## Nb2 Si1 [I4/mcm]
MS2 results
density of states within about 0.2 eV of the Fermi level: 0.661 states/eV per atom

## Ca1 Sn1 Zn1 [P6_3mc], at p = 1.5 GPa
PBEsol results
density of states within about 0.2 eV of the Fermi level: 0.120 states/eV per atom